Simulation summary

Calculations on BeCd2SeTe2(0 1 0) (Imm2) (6.4 Å film) with DFT (r2SCAN) yield an E_surf of 0.36 J/m².
With DFT (r2SCAN), we obtain for Ca3MgS3O (Amm2) a V/N of 21.0 Å^3/atom.
With BEEF-vdW, we obtain for Ni5Sn(1 0 0) (Cmmm) (3.7 Å film) (remark: doubtful: it includes the strain energy of another functional's geometry) an E_surf of 1.66 J/m².
With DFT (PBEsol), we obtain for a neutral Ni-on-S antisite (4-fold site) in Ni4AuS8 (F-43m) (26-atom cell, from the pure elements) an E_form of 1.72 eV.
Calculations on TaNi(0 0 1) (P4/nmm) (17.3 Å film) with TM (remark: doubtful: it includes the strain energy of another functional's geometry) yield an E_surf of 3.76 J/m².
With hybrid DFT (HSE06), we obtain for ordered BaHf0.5Ti0.5S3 (P4mm) a calculated band-gap energy of 0.78 eV.
Calculations on Ti4Mo3(1 1 0) (C2/m) (8.0 Å film) with DFT (PBEsol) yield a calculated band-gap energy of 0.00 eV.
Calculations on LaScTiRuO6 (R3) with MACE-MPA-0 (machine-learned potential) yield a V/N of 12.5 Å^3/atom.
With DFT (PBEsol), we obtain for a (11-20) thin film of W2Al (about 13 Å thick ({110} on the underlying cubic axes), with Cu for the outermost Al) a ⟨dNN⟩ of 2.629 Å, a distance between the outermost atomic planes of 10.89 Å and a distance from a substituted site to the nearest host atom in the film of 2.664 Å.
With r2SCAN+D3(BJ), we obtain for Zr2TaSe2S3Te (Cm) a D(E) averaged from about 0.4 eV below to about 0.4 eV above EF of 0.369 states/eV per atom, a GH of 23.78 GPa, an isotropic Young's modulus in the Voigt–Reuss–Hill (VRH) scheme of 58.00 GPa, a mixing energy relative to Zr2TaSe5Te and Zr2TaS5Te in the Cm structure of -5.108 meV per atom and a Hill-averaged Poisson ratio of 0.220.
With DFT (PBEsol), we obtain for Ag2In2GeO6 (C2/m) a mh* (harmonic average over directions) of 1.685 m_e, a GH of 30.04 GPa, an isotropic Young's modulus in the Voigt–Reuss–Hill (VRH) scheme of 81.33 GPa, a Hill-averaged Poisson ratio of 0.354 and a polycrystalline longitudinal sound velocity of 4.568 km/s.
With DFT (r2SCAN), we obtain for a neutral magnesium vacancy (V_Mg) (site 1 of 2) in Mg2Cu (Fddd) (36-atom cell, Cu-rich) an E_form of 1.24 eV.
Calculations on SrAuAs(11-20) (P-6m2) (4.4 Å film) with N12-SX (remark: doubtful: this k-mesh is coarse for a metal) yield an ionization potential of 3.53 eV.
With DFT (PBEsol), we obtain for Lu substituting for Cr (14-fold site) in Cr (Pm-3n) (3.12% Lu) a D(E) averaged from about 0.4 eV below to about 0.4 eV above EF of 0.860 states/eV per atom.
With DFT (r2SCAN), we obtain for a tellurium-on-copper substitution (Te_Cu) (site 1 of 2) in Cu3SbS4 (Pmn2_1) (1 in 12) an a of 7.582 Å, a lattice parameter b of 6.668 Å, a c-axis lattice parameter of 6.387 Å, an average bond length at the dopant site (4 nearest neighbors) of 2.746 Å and a relative variation of the volume per atom of 4.258 %.
Calculations on an indium-on-silver substitution (In_Ag) (next to 6 Ag, 2 Ba and 4 Zn) in BaAg7Zn5 (Cm) (1 in 14) with DFT (PBEsol) yield a D(E) averaged from about 0.4 eV below to about 0.4 eV above EF of 0.357 states/eV per atom.